Computed values

tetragonal Na2NiCl4 [I4_1/amd], FM state by DFT (PBEsol) => formation energy per atom -1.20 eV atom⁻¹
monoclinic Ta3Nb2C5 [C2/m] by WC => mean density of states in a window of roughly ±0.2 eV centred on EF 0.331 states/eV per atom
trigonal AgBiS2 [P3m1] by DFT (PBEsol) => computed band-gap energy 1.27 eV [lab value: AgBiS2 (phase not stated): band gap = 0.9 eV (reflectivity)]
CdZn5O6 [P3m1] by PBE0@PBE => computed band-gap energy 2.40 eV